DFT results

formula, space group, case, theory, remark, result, experiment
cubic perovskite cesium magnesium chloride, -, pressure: 4 GPa, BLYP, without LO-TO splitting, highest Γ-point phonon frequency 257 cm^-1, -
Al1 Mo1 N2 Ti2, Imm2, pressure: 8 GPa, DFT (PBEsol), -, lowest optical phonon frequency at Γ (imaginary shown as negative) 157.4 cm^-1, -
titanium orthosilicate (TiSiO4), I-4m2, -, rigid-ion Morse (force field), -, volume per atom 10.2 Å3/atom, -
magnesium metagermanate (MgGeO3), P21/m, (001) in-plane biaxial strain of +1.2%, HSE06+D3, -, lowest optical phonon frequency at Γ (imaginary shown as negative) 87.26 cm^-1, -
Ca1 Ga1 Mg1 O6 Pt1, R3, -, DFT (PBEsol), -, bulk modulus K 171 GPa, -
AlSn3Cu2, Fmm2, -, revTPSS, -, computed band gap E_g 0.00 eV, -
Br4 Ca1 Cl2 Li2 Mg1, P1, +2% [010] uniaxial strain, DFT (r2SCAN), -, computed band gap E_g 5.36 eV, -
Ca1 Ga2 Pd1 Zn1, I-4m2, -, r2SCAN-L, -, average DOS within approximately ±0.2 eV of the Fermi level 0.469 states/eV per atom, -
Be4 Pb1 S1 Se4, I-4m2, in the CdBe4SSe4 lattice, DD-r2SCANH, -, computed band gap E_g 1.24 eV, -
m-lanthanum niobate, -, (001) in-plane biaxial strain of +1.2%, DFT (r2SCAN), -, maximum first-shell bond length around niobium 1.885 Å, -
Au1 La1 Mg1 Sb2, P3m1, -, AM05, -, volume per atom 29.7 Å3/atom, -
Cu1 Hf3 N4, Pm-3m, -, PET-MAD-S 1.6 (machine-learned potential), -, lowest optical phonon frequency at Γ (imaginary shown as negative) 83.85 cm^-1, -
Li2 Na1 O4 V1, I-42m, -, DFT (PBEsol), -, formation energy from the elements -2.32 eV per atom, -
As1 B4 N3, P3m1, (0001) in-plane biaxial strain of +1.2%, hybrid DFT (HSE06), -, computed band gap E_g 0.00 eV, -
AlHfPd2, P4/mmm, on the lattice of MgHfPd2, HSEsol, -, average DOS within approximately ±0.2 eV of the Fermi level 0.517 states/eV per atom; average Fermi velocity 6.229 10⁵ m/s, -
Ge3 Si1 Zr8, P422, -, DFT (PBEsol), -, aggregate compressional wave velocity V_P 5.960 km s⁻¹; polycrystalline shear wave velocity 3.558 km s⁻¹; Debye temperature from elastic constants 437.1 K, -
Ti3Pd5, P4/mmm, -, DFT (PBEsol), -, formation energy from the elements -0.63 eV per atom, -
Ga4 In1 P5, R3m, +2% [0001] uniaxial strain, HISS, -, computed band gap E_g 2.19 eV, -
AlNi2In, P63/mmc, -, DFT (r2SCAN), -, average DOS within approximately ±0.2 eV of the Fermi level 0.424 states/eV per atom, -
Fe4 Hf1 Si3, P4/mmm, -, DFT (PBEsol), without LO-TO splitting, highest Γ-point phonon frequency 436 cm^-1, -
double perovskite strontium aluminum tantalate, -, pressure: 2 GPa, DFT (LDA), -, volume per atom 11.3 Å3/atom, -
Al5 Co2, C2/m, -, hybrid DFT (HSE06), -, formation energy from the elements -0.16 eV per atom, "Al5 Co2 (hexagonal, P63/mmc): formation enthalpy -70 kcal/mol"
Ti3Ru2PtFe3Al3, Imm2, -, DFT (r2SCAN), -, average DOS within approximately ±0.4 eV of the Fermi level 0.740 states/eV per atom; G_VRH 116.6 GPa; polycrystalline Young's modulus (Hill) 296.0 GPa; maximum zone-centre vibrational frequency of the computational cell 372.9 cm^-1; ΔH_mix relative to TiRuFeAl (F-43m) and TiPtFeAl (F-43m) -30.50 meV/atom; polycrystalline Poisson's ratio ν (Hill average) 0.269, -
Au2Cu3, I4/mmm, -, OFR2, -, formation energy from the elements -0.03 eV per atom, -